First-principles data

- gas-phase reaction Ir(iPr-amd)(CO)2 + NH3 → Ir(NH2)(CO)2 + HiPr-amd, iPr-amd: N,N'-diisopropylacetamidinato: r²SCAN-D4//PBE0-D3(BJ) (remark: not checked against measurements; the saddle lies below the separated products; the barrier from the reactants' complex may be much higher) single-step enthalpy of the transition state relative to separated reactants at 298 K -3.1 kJ/mol